DFT results

Q: What does r2SCAN+rVV10 give for Mn substituting for Ge in beta-MoGe2 in I4/mmm (1 in 18)?
A: The D(E) averaged from about 0.4 eV below to about 0.4 eV above EF is 0.280 states/eV per atom, the spin polarization near the Fermi level is 26.53 %, the net spin magnetization integrated over the cell is 3.607 μ_B and the largest local spin magnetic moment μ_spin is 3.936 μ_B.

Q: What does HSE03 give for a Cd5SeTe4(1 0 0) slab in I-4m2 (6.8 Å thick)?
A: The electron affinity χ is 3.8 eV.

Task: estimate the HISS result for a sheet of Mg2Ga2S2Se3 in P-3m1 (1 layer).
Answer: calculated lowest direct band-gap energy E_dir 2.258 eV and direction-averaged hole mass mh (harmonic mean) 0.374 m₀

Q: What does r2SCAN+SOC give for Y substituting for Nb in A15 Nb3Al in Pm-3n (1 in 24) (remark: doubtful: it includes the strain energy of another functional's geometry)?
A: The ΔE_sub is 1.1 eV.

Q: What does HSEsol give for a neutral Mg-on-Si antisite (9-fold site) in MgScPt4Si2 in Amm2 (24-atom cell)?
A: The D(E) averaged from about 0.4 eV below to about 0.4 eV above EF is 0.270 states/eV per atom.

Task: estimate the HSE06 result for a KBiSeTe(11-20) slab in R3m (6.6 Å thick).
Answer: calculated lowest direct band-gap energy E_dir 1.622 eV

Task: estimate the BLYP result for the (001) surface of IrPd8 in I4/mmm (7.7 Å film).
Answer: workfunction 4.8 eV

Q: What does HSE06 give for HfZn3Al2Ga in C2/m?
A: The E_form is -0.2 eV atom⁻¹.

Task: estimate the HLE16 result for substitutional N on the O site (site 1 of 3) in V3O7 in Pmmn (on 1 of 28 sublattice sites).
Answer: net spin magnetization integrated over the cell 3 μ_B and largest local spin magnetic moment μ_spin 1.294 μ_B

Q: What does r²SCAN give for substitutional Ge on the Ga site in Ti2MoGa2 in P4/mbm (on 1 of 12 sublattice sites)?
A: The cell parameter a is 6.762 angstrom, the length of lattice vector c is 3.418 angstrom, the mean distance between the dopant and its 9 nearest neighbours is 2.615 angstrom and the change in average atomic volume is -0.161 %.

Task: estimate the GGA-PBEsol result for CaNb2O6 in C2/m.
Answer: min. optical phonon freq. at Γ (imag. as negative) 139.7 cm^-1

Q: What does GAM give for a neutral Pd vacancy in RuPt4Pd in P4/mmm (54-atom cell, from the pure elements) (remark: doubtful: it includes the strain energy of another functional's geometry)?
A: The formation enthalpy is 1.2 eV.

Q: What does GGA-PBEsol give for the (10-10) surface of Ca2Cu4SiGe in P-3m1 (3.5 Å film) (remark: doubtful)?
A: The workfunction is 3.5 eV.

Task: estimate the GGA-PBEsol result for V3Mo8 in C2/m.
Answer: ΘD (elastic) 464.5 K

Task: estimate the rVV10 result for substitutional Cr on the Mn site in MnTe2 in Cmcm (on 1 of 8 sublattice sites).
Answer: D(E) averaged from about 0.4 eV below to about 0.4 eV above EF 0.374 states/eV per atom, spin polarization near the Fermi level -7.94 %, net spin magnetization integrated over the cell 0.687 μ_B and largest local spin magnetic moment μ_spin 3.121 μ_B

Q: What does PET-OMat-S (machine-learned potential) give for a MgPbS2(1 0 0) slab in C2/m (5.6 Å thick)?
A: The specific surface energy is 0.1 J/m2.